Simulation summary

[r2SCAN+rVV10] tetragonal ordered AlSb₀.₅As₀.₅ (P4̄m2, #115), Ir dopant on an Al site (IrAl), an ordered alloy: distance from the Ir atom to its nearest neighbour, As (charge +2) = 2.40 Å, displacement of the Ir atom from the lattice site (charge +2) = 0.14 Å, distance from the Ir atom to its nearest neighbour, As (charge +1) = 2.41 Å, displacement of the Ir atom from the lattice site (charge +1) = 0.20 Å, distance from the Ir atom to its nearest neighbour, As (charge 0) = 2.42 Å, displacement of the Ir atom from the lattice site (charge 0) = 0.28 Å
[DD-RSH-CAM] monoclinic As2Se3 (P21/c), Ir on As's site, on the 4e site with 3 Se neighbours at a mean 2.43 Å: distance from the Ir atom to its nearest neighbour, As (charge -2) = 2.44 Å, displacement of the Ir atom from the lattice site (charge -2) = 1.29 Å, distance from the Ir atom to its nearest neighbour, As (charge -3) = 2.40 Å, displacement of the Ir atom from the lattice site (charge -3) = 1.31 Å